DFT results

1. ordered Hf2Ge0.5Si0.5 (space group I422): r²SCAN ΔHf -0.75 eV atom⁻¹
2. Ir2PtCuAl2 (space group C2): AM05 ΔHf -0.49 eV atom⁻¹
3. TaMo2Pt (space group Ama2): PET-MAD-S 1.6 (machine-learned potential) ΔHf -0.26 eV atom⁻¹
4. KInO2 (space group R-3m): r²SCAN ΔHf -1.81 eV atom⁻¹
5. Al2BiPTe4 (space group P2/m): PET-OMAD-S (machine-learned potential) ΔHf -0.01 eV atom⁻¹
6. HfRh2Zn (space group Pmmm): r²SCAN ΔHf -0.85 eV atom⁻¹
7. Co4Pt2Ni2AlSi3 (space group Fmm2): PBEsol ΔHf -0.35 eV atom⁻¹
8. Ba2AuCu (space group Fm-3m): r²SCAN ΔHf -0.32 eV atom⁻¹
9. TaW4Ru (space group Cmm2): SCAN (remark: doubtful: it includes the strain energy of another functional's geometry) ΔHf 0.03 eV atom⁻¹
10. NbMo2Ir (space group Ama2): PBEsol ΔHf -0.22 eV atom⁻¹
11. CsLiCu2Br4 (space group I222): r²SCAN+D3(BJ) (remark: doubtful: it includes the strain energy of another functional's geometry) ΔHf -1.22 eV atom⁻¹
12. Co2Ni2GeSi (space group P4mm): optB88-vdW (remark: doubtful: it includes the strain energy of another functional's geometry) ΔHf -0.22 eV atom⁻¹